PBEsol on HSE06 geometries gives gallium substituting for silicon complexed with interstitial copper (Ga_Si–Cu_i) in alpha-quartz silica (P3_221) (defect charge -1, electron spin 1/2, point symmetry ~C1) (remark: this charge is never the stable one) a total spin population on the Cu atoms of 0.36 electrons, a total spin population on the Ga atoms of 0.00 electrons, a total spin population on the O atoms of 0.45 electrons and a total spin population on the Si atoms of 0.19 electrons.